Computed values

Compound, Symmetry, System, Theory, Remark, Result
amorphous indium gallium oxide (3:1 In:Ga) with one O replaced by N, -, "on a threefold-coordinated O site with Ga (1.81, 1.99 Å) and In (2.10 Å) neighbors in the pristine host", DFT (r2SCAN), "a learned potential made the glass; not checked against measurements, and a related check on crystals missed; one site in one model; includes a lasting rearrangement of the glass", "O-vacancy filling reaction energy vs. ½N2 (q_empty = 0, q_filled = -1, E_F at CBM, favorable below zero) 0.76 eV; O-vacancy filling reaction energy vs. ½N2 (q_empty = +2, q_filled = -1, E_F at CBM, favorable below zero) 1.43 eV"
isolated system of one neutral bromine atom and one neutral cesium atom, -, "lowest electronic state found, relative to the separated-atom limit", scalar-relativistic ωB97M-V, not checked against measurements, energy relative to the separated atoms at R = 1.3 Å 82.64 eV; energy relative to the separated atoms at R = 1.4 Å 57.66 eV; energy relative to the separated atoms at R = 1.5 Å 40.28 eV; energy relative to the separated atoms at R = 1.6 Å 28.27 eV; energy relative to the separated atoms at R = 1.8 Å 13.47 eV; energy relative to the separated atoms at R = 2 Å 5.195 eV
Hf0.5Zr0.5O2/SiO2/(001) Si heterostructure, -, Hf atom (bonded to 7 O at 2.03 to 2.39 Å; 5.1 Å into the amorphous Hf0.5Zr0.5O2 from the SiO2/Hf0.5Zr0.5O2 interface nearest the channel's lower face) in a stack, HSE06 ΔSCF, atoms' shifts narrowly missed their lab check; one small model of the interface; a final state kept from drawing electrons into an empty level; the frozen core made Hf's shifts 21% too large in test molecules, "Hf 4f core-electron binding energy shift (ΔCEBE), with the a-Hf0.5Zr0.5O2 interior average set to zero 0.09 eV"
Si(001) surface with a 2×1 surface unit cell and H termination, -, "reaction SiCl4(g) + H* → SiCl3* + HCl(g) (exchange with a surface group; the two bonds swap partners) at a surface Ge atom next to Si, in-plane supercell area 2.36 nm²", r²SCAN+rVV10, -, "zero-point correction to E_ads before reaction 0.01 eV; ΔE_ZPE of the overall reaction, from separated reactants to separated products -0.04 eV"
zinc blende AlN with Zn on 25% of the cation sites and Si on 25% of the cation sites, -, "stress-free, one quasi-random Al24Zn12Si12N48 cell", HSE06 on r²SCAN+rVV10 geometries, not checked against measurements, relative energy (wurtzite phase = 0) 19.5 meV per formula unit
amorphous Si3N4 with 4.3 NH2 and 4.3 NH per nm², -, "dimethylbis(methylcyclopentadienyl)hafnium adsorbed on a full inhibitor layer of acetic acid (bound by AcOH + NH2* → C2H3O2* + NH3; 4.3 per nm²), 1.16 nm² cell", transition-state theory on optB88-vdW//r²SCAN+rVV10, not checked against measurements; one patch of a glass that a learned potential made; the slab has a lower form; with estimated vibrations, "molecular desorption activation energy from the local Arrhenius slope at 250 °C 1.10 eV; 150 °C rate constant for desorption as the intact molecule, as log10(k/s⁻¹) 5.3; 250 °C rate constant for desorption as the intact molecule, as log10(k/s⁻¹) 7.8; 350 °C rate constant for desorption as the intact molecule, as log10(k/s⁻¹) 9.5"
freestanding (111)-oriented monoclinic HfO2 (P21/c) thin film with a thickness of 5 cation layers, -, 3 NH3 adsorbed on each surface per 49 Å² cell, r²SCAN+rVV10, not checked against measurements; sensitive to the arrangement of H; the k-mesh can miss a band edge, two-surface average ionization energy (IE) 4.46 eV; electron affinity referenced to the mean vacuum level of the two surfaces 0.66 eV; computed energy band gap (counting any surface states) 3.8 eV
gas-phase protolysis IrCp(CO)2 + HCOOH → Ir(HCOO)(CO)2 + CpH, -, -, transition-state theory with Eckart tunneling on PW6B95-D3(BJ)//ωB97X-D3(BJ), "the same calculation in ωB97M-V missed its lab check on rates; part of the path wasn't followed, so the barrier may be higher", log10 k_HPL at 100 °C (k in cm³/molecule/s) -28.5; log10 k_HPL at 200 °C (k in cm³/molecule/s) -25.8; log10 k_HPL at 300 °C (k in cm³/molecule/s) -23.9; log10 k_HPL at 400 °C (k in cm³/molecule/s) -22.5
H–Si(110) (every top-layer Si singly H-terminated), -, "reaction Si-H* + SiH3Cl → Si-SiH3* + HCl, in-plane cell area 1.25 nm²", r²SCAN+rVV10, not checked against measurements, "ΔE, separated reactants → adsorbed products 0.57 eV; reaction energy including product desorption, relative to the separated reactants 0.72 eV; energy required to desorb the gaseous product 0.15 eV"
cubic RuAl intermetallic, Pm-3m, "stretched along [100] with all other stress components relaxed to a constant 8 GPa hydrostatic pressure, stress and strain in excess of their hydrostatic values", DFT-PBEsol, -, true tensile stress σ at ε = 15% 26.1 GPa; true tensile stress σ at ε = 16.2% 25.7 GPa; true tensile stress σ at ε = 17.5% 24.4 GPa
beta-Ga2O3, C2/m, "Al on Ga's site next to interstitial Ga, charge +3, on the Ga site with 4 O at 1.84 to 1.87 Å", DFT (r2SCAN), -, "O Bader charge (one atom, 1.3 Å from the defect center) -1.42 e; Ga Bader charge (one atom, 1.5 Å from the defect center) 1.86 e; mean Bader charge on 2 O atoms at 1.9 Å from the defect centre -1.42 e; O Bader charge (one atom, 2.2 Å from the defect center) -1.26 e; Ga Bader charge (one atom, 3.0 Å from the defect center) 1.91 e; mean Bader charge on 2 O atoms at 3.0 Å from the defect centre -1.30 e"
borophosphosilicate glass with a 3:2:14 molar ratio of boron to phosphorus to silicon (model composition Si28B6P4O75), -, "reaction B-O + NH3 → B-NH2 + H-O of one molecule with one B-O bond, at a representative 1.35 Å B–O bond, attacked B coordinated by 3 O, leaving O by 1 B and 1 Si, B–O–Si angle 149°", transition-state theory on r²SCAN+rVV10, "not checked against measurements; the glass is a bond-switching model; other bonds change too; may be several orders of magnitude too high; includes the molecule's move from another atom, where it may react more easily; no tunnelling or back reaction", intrinsic rate constant at 25 °C with the molecule in place at the bond (log10 of the value in s⁻¹) -14.0
gaseous Rh(SiH3)(CO)⁻, -, "doublet, anion of: carbonyl(silyl)rhodium", ωB97X-D3(BJ), -, Rh–Si separation 2.485 Å; Rh–C separation 1.851 Å; ∠C–Rh–Si 179 degrees
an extra Cl atom in amorphous Ta2N, -, "in one cell, at the highest saddle of the easiest endless path, with nearby atoms Ta 2.33, Ta 2.45, Ta 2.54, N 2.55, N 2.59, Ta 2.77, Ta 2.79 Å away", DFT (r2SCAN), a learned potential made the glass, Bader charge on Cl -0.89 e; approximate partial atomic volume of chlorine 12.4 Å³; largest single-atom displacement in the host matrix (species: Ta) 1.27 Å
diamond C(111):H surface (one H per top-layer C), -, "band of the symmetric Si-C stretch of CH3 bonded to Si (one mode per cell) at the reacting site after the step C-H* + SiMe3(NMe2) → C-SiMe3* + HNMe2, 0.9 nm² per periodic cell", rev-vdW-DF2, the product may have lower forms, avg. bond length (stretching bonds) 1.910 Å
w-GaN:La with La at 16.7% of cation sites, -, "(0001) film, 0% biaxial strain, Ga40La8N48 SQS cell, homogeneous polarization switching via the h-BN-like structure", HSE06 on r²SCAN+rVV10 geometries, -, computed energy band gap (at the transition state) 2.2 eV
Ti(CH3CH(CH3)OH)(CH3CH(CH3)O)2N adsorbed on N/Ti-terminated TiN(100), -, -, r²SCAN+rVV10//rev-vdW-DF2, the same calculation in rev-vdW-DF2 missed its lab check, "formation energy relative to Ti(s), CH4(g), H2O(g), NH3(g) and H2(g) 1.10 eV"
tetragonal tantalum arsenide TaAs, I4_1md, "freestanding 1.17-nm-thick (001)-oriented thin film, asymmetric slab of 8 atomic layers, Ta-terminated top surface", DFT (r2SCAN), "a lower magnetic state may have been missed; magnetic here, unlike the bulk, perhaps spuriously", "g(E_F), electronic density of states per atom at the Fermi level 0.308 states/(eV atom)"
amorphous In-Ga-Zn-O (In:Ga:Zn = 1:1:4), -, "In atom (bonded to 5 O; 3.62 Å from the defect) at interstitial H (charge -1; as a hydroxyl; nearest metals Zn at 2.3 Å, In at 2.6 Å, Ga at 2.7 Å, In at 2.8 Å and Ga at 2.8 Å)", LAK on r²SCAN geometries, "such values missed their lab check, which had only other elements; a learned potential made the glass; it may ionize in a larger cell; metals trap two of the electrons, and in HSE06 such forms are almost never as stable as charge +1", indium-115 quadrupolar coupling C_Q 226 MHz
the reaction CCHCCHCHCHCO* → CHCHCHCCHC* + CO* on Rh(111), -, -, r²SCAN+rVV10//rev-vdW-DF2, the same calculation in rev-vdW-DF2 missed its lab check; the slab's lower magnetic state isn't used, activation energy from the adsorbed reactant 0.83 eV
HfZrO4, Pc, "Ga on Hf's site, polar orthorhombic phase, Hf and Zr in alternate (001) planes, charge +1, spin 1, about C1 symmetry, nucleus: O with 1 Ga at 1.95 Å and 2 Zr at 2.05 to 2.20 Å, 2.73 Å from the atom with the most spin", DD-PBE0 on HSE06 geometries, "a lower, rearranged state exists", isotropic ¹⁷O HFCC -2.69 MHz; ¹⁷O axial hyperfine parameter b with A∥ = a + 2b -3.71 MHz; ¹⁷O NQCC -3.10 MHz; net unpaired spin inside the atomic Voronoi polyhedron 0.044 electrons
the Σ3 (111)[1-10] symmetric tilt grain boundary in fcc Al, -, -, RPBE, the same calculation in r2SCAN missed its lab check; sensitive to the k-points, E_GB 0.054 J/m^2
bare NiAl(110) surface, -, "Br atom (in Br3Si; bonded to Si, and to Al of the surface) of reacted SiBr4 (split into Br3Si (on Al and Ni) and Br (on Al and Ni)), at a coverage of 1.08/nm²", r²SCAN on r²SCAN+rVV10 geometries, other products may be lower, "ground-state QTAIM charge of Br -0.69 e; Bader charge on core-ionised Br, counting the hole's positive charge -0.07 e; number of electrons gained by the adsorbate on core-hole formation from Bader analysis, which overestimates the charge transfer 0.64"
amorphous ternary oxide containing indium and zinc in a mole ratio of 1 to 3, -, "O atom (neighbours Zn at 1.95 Å (which has 4 O), Zn at 1.97 Å (4 O), In at 2.17 Å (6 O), In at 2.19 Å (5 O); 2.5 Å from the defect) at interstitial H (charge -1; as H on metal; nearest metals Zn at 1.8 Å, Zn at 1.9 Å, In at 2.1 Å, Zn at 2.9 Å and Zn at 3.0 Å)", LAK ΔSCF on r²SCAN geometries, "not checked against measurements; a learned potential made the glass; usually not the lowest form at this charge; without the cell's charged background, about 0.2 eV higher per unit of positive charge", ΔBE(O 1s) relative to the O mean in the defect-free film -0.40 eV
amorphous In-Ga-Zn-O (In:Ga:Zn = 3:1:2), -, "O atom (bonded to 3 In; 3.24 Å from the defect) at an O vacancy holding one H (charge +1; as H on metal; the missing O was bonded to 2 In and 2 Zn; nearest metals Zn at 1.9 Å, In at 2.1 Å, In at 2.9 Å, Zn at 3.1 Å and Ga at 3.1 Å)", DFT (r2SCAN), such values missed their lab check; a learned potential made the glass, ¹⁷O quadrupolar coupling constant C_Q 4.34 MHz; EFG tensor asymmetry 0.54
adsorbed HCOOH on bare Ir(111), -, "undissociated, 0.98 molecules/nm²", r²SCAN+rVV10, -, "deformation energy of the substrate 0.06 eV; E(adsorbate in adsorbed geometry) − E(relaxed free adsorbate) 0.14 eV; interaction energy (E_int) of the distorted fragments, adsorbate and surface -1.09 eV; nonlocal dispersion contribution to the adsorption energy -0.28 eV; adsorption-induced change in zero-point energy 0.01 eV; largest harmonic wavenumber of the adsorbed species 3098 cm^-1"
"substrate-free Hf0.5Zr0.5O2 film 6 cation layers thick, cut parallel to the (101) plane of the tetragonal P42/nmc crystal", -, "indexed on a 3.6 × 3.6 × 5.2 Å cell, Hf and Zr in alternate planes, bare, doped with 2 La for Hf and 1 O vacancy per 45 Å² cell, dopants in the second cation layer", one-shot HSE06 on r²SCAN+rVV10 orbitals and geometries, not checked against measurements; the doped film is only metastable; the k-mesh can miss a band edge, ionization potential (IP) at the face nearest the dopants 6.56 eV; E_vac − E_VBM at the far surface 7.89 eV; EA (surface nearest the dopants) 1.70 eV; electron affinity (EA) at the face farther from the dopants 3.02 eV; computed energy band gap (counting any surface states) 4.9 eV
α-Al2O3, R-3c, "P on O's site, net spin 0 μB at charge +7 and 1 μB at charge +6", HISS, it has rearranged away from the named sites; one charge is never the lowest (negative U); the same atoms are lower as another defect; an unsure charge correction; such values missed their lab check, "full width at half maximum of the emission band at 0 K for electron capture at charge +7 0.73 eV; PL FWHM (0 K, hole capture, initial charge +6) 0.82 eV"
the gas-phase reaction TiCp2Me2 + SiH4 → TiCp2HMe + SiH3Me, -, -, ωB97M-V//PBE0-D3(BJ), not checked against measurements, "H_TS − ΣH(separated reactants) at 298 K, one step 125.2 kJ/mol; activation Gibbs energy ΔG‡ at 298 K and 1 bar for a single step, with separated reactants as the zero of energy 176 kJ/mol; activation Gibbs energy ΔG‡ at 500 K and 1 bar for a single step, with separated reactants as the zero of energy 212 kJ/mol; activation Gibbs energy ΔG‡ at 700 K and 1 bar for a single step, with separated reactants as the zero of energy 248 kJ/mol"
gas-phase reaction Y(SiMe3)3 → Y(SiMe3)2 + SiMe3, -, -, a collision-limit estimate on ωB97M(2)//PBE0-D3(BJ), not checked against measurements, log10 of an upper bound on the high-pressure rate constant in s⁻¹ at 200 °C -4.9; log10 of an upper bound on the high-pressure rate constant in s⁻¹ at 300 °C -0.6; log10 of an upper bound on the high-pressure rate constant in s⁻¹ at 400 °C 2.5
gas-phase association complex of Al(CH3)3 and Si(OCH3)(OSiH3)3 preceding formation of Al(OSi(OSiH3)3)(CH3)2 with loss of C2H6, -, singlet; second reactant: a molecular model of a methoxy group; surface modeled: silica, r²SCAN-D4//ωB97X-D3(BJ), not checked against measurements, ΔH(298 K) relative to separated reactants -76.3 kJ/mol
substitutional C at the Ni site 0.5 Å below the Ni/Si-terminated NiSi(111) surface, -, "axis convention b < a < c, C relaxes away from the substitutional site", rev-vdW-DF2, -, vertical position of C above the clean surface's outermost atoms 0.33 Å; deviation of the carbon atom from the regular lattice position 1.49 Å; closest carbon–silicon contact distance 1.80 Å; Bader charge on C -2.28 e; maximum host-atom displacement 0.86 Å